Computed values

r²SCAN run on Cs3TaO4 [I-42m] finished: electron band mass = 0.49 m₀
SG4 run on KNa2GaH6 [Fm-3m, No. 225] finished: electron band mass = 0.35 m₀
BEEF-vdW run on Al6P5Sb [C2, No. 5] finished: electron band mass = 0.32 m₀
WC run on Ca4Po3Te [Pm-3m, No. 221] finished: electron band mass = 0.35 m₀
r²SCAN+rVV10 run on CoPS [Pmn21, No. 31] finished: electron band mass = 0.75 m₀
PBEsol run on Ga2GeS [I-42d] finished: electron band mass = 0.05 m₀
PBEsol run on NaMg2AlSe2S2 [Fmm2, No. 42] finished: electron band mass = 0.24 m₀
r²SCAN+D3(BJ) run on ScInSe3 [Cmc21, No. 36] finished: electron band mass = 0.47 m₀
PBEsol run on Zn5HgTe6 [P31m] finished: electron band mass = 0.07 m₀
r²SCAN run on FrRbK2Br3Cl [Pm, No. 6] finished: electron band mass = 0.39 m₀
rev-vdW-DF2 run on rhombohedral Bi2Te3 [R-3m] (remark: doubtful: the gap is so narrow that the bands may be inverted) finished: electron band mass = 0.09 m₀ [measured: electron mass 0.58 m_e (tetradymite, density-of-states)]
r²SCAN+D3(BJ) run on GeBiTe3 [P-31m, No. 162] (remark: doubtful) finished: electron band mass = 0.19 m₀